DFT results

Task: estimate the r2SCAN result for interstitial Cu at the Σ5 (001) twist grain boundary in diamond-cubic Si (most stable interstitial site, charge 0, one solute atom per 1.48 nm²) (remark: not checked against measurements).
Answer: segregation energy from an interstitial site in bulk Si (negative if bound) -0.57 eV